wurtzite-type AlN with magnesium substituted on 8.33% and titanium on 8.33% of the cation sites, (0001)-oriented film at +1% epitaxial strain, biaxial, one Al40Mg4Ti4N48 special quasirandom structure, uniform switching through the hexagonal layered (h-BN-type) phase
functional: DFT-r2SCAN
remark: not checked against measurements
switching barrier Eb: 256.2 meV per formula unit
energy of the switched state relative to the initial state, with the dopant sites unchanged: 5.6 meV per formula unit
ferroelectric polarization Ps along c, half of the total reversal 2P_s: 123.8 μC/cm2

wurtzite-type Al0.67Sc0.33N with zinc substituted on 2.08% and titanium on 2.08% of the cation sites, stress-free, single Al30Sc16TiZnN48 special quasirandom structure, lowest-barrier path found without constraints for polarization reversal in 48 formula units
functional: DFT-r2SCAN
remark: not checked against measurements
switching barrier Eb: 74.0 meV per formula unit

wurtzite-type AlN with zinc substituted on 12.5% and tungsten on 4.17% of the cation sites, cell relaxed to zero stress, single Al40Zn6W2N48 SQS, all units switched together via the layered hexagonal phase
functional: DFT-r2SCAN
remark: not checked against measurements
switching barrier Eb: 199.8 meV per formula unit
energy of the switched state relative to the initial state, with the dopant sites unchanged: 3.7 meV per formula unit
ferroelectric polarization Ps along c, half of the total reversal 2P_s: 131.0 μC/cm2

polar orthorhombic (Pca21) HfO2 with Gd on 6.25% of the cation sites and compensating vacancies on 1.56% of the O sites, (111) film at -2% biaxial strain, one quasi-random Hf30Gd2O63 cell, uniform polarization reversal with oxygen crossing the cation planes, through Pbcm
functional: DFT-r2SCAN
remark: not checked against measurements
switching barrier Eb: 158.9 meV per formula unit
energy of the switched state relative to the initial state, with the dopant sites unchanged: 9.7 meV per formula unit
ferroelectric polarization Ps along c, half of the total reversal 2P_s: 66.9 μC/cm2

polar orthorhombic (Pca21) ZrO2 with N on 3.12% of the anion sites and Cl on 3.12% of the anion sites, stress-free, Zr32O60N2Cl2 cell, uniform polarization reversal with oxygen crossing the cation planes, through Pbcm
functional: DFT-r2SCAN
remark: not checked against measurements
switching barrier Eb: 119.5 meV per formula unit
energy of the switched state relative to the initial state, with the dopant sites unchanged: 5.7 meV per formula unit
ferroelectric polarization Ps along c, half of the total reversal 2P_s: 63.9 μC/cm2

wurtzite-type Al0.75Sc0.25N with zinc substituted on 8.33% and hafnium on 8.33% of the cation sites, cell relaxed to zero stress, single Al28Sc12Hf4Zn4N48 SQS, all units switched together via the layered hexagonal phase
functional: DFT-r2SCAN
remark: not checked against measurements
switching barrier Eb: 87.7 meV per formula unit
energy of the switched state relative to the initial state, with the dopant sites unchanged: 5.7 meV per formula unit
ferroelectric polarization Ps along c, half of the total reversal 2P_s: 109.3 μC/cm2

polar orthorhombic (Pca21) HfO2 with Y on 6.25% of the cation sites and compensating vacancies on 1.56% of the O sites, (111) layer under equibiaxial strain of -1%, one Hf30Y2O63 special quasi-random cell, domain-wall-free polarization reversal through the tetragonal phase
functional: r2SCAN+rVV10
remark: not checked against measurements
switching barrier Eb: 67.2 meV per formula unit
energy of the switched state relative to the initial state, with the dopant sites unchanged: 19.6 meV per formula unit
ferroelectric polarization Ps along c, half of the total reversal 2P_s: 50.7 μC/cm2
out-of-plane component of the spontaneous polarization (Ps): 29.9 μC/cm2

polar orthorhombic (Pca21) Hf0.5Zr0.5O2 with Ba on 3.12% of the cation sites and W on 3.12% of the cation sites, stress-free, one quasi-random Hf15Zr15BaWO64 cell, uniform polarization reversal with the polar and spacer layers swapping roles
functional: DFT (LDA)
remark: not checked against measurements
switching barrier Eb: 47.5 meV per formula unit
energy of the switched state relative to the initial state, with the dopant sites unchanged: -1.0 meV per formula unit
ferroelectric polarization Ps along c, half of the total reversal 2P_s: 55.6 μC/cm2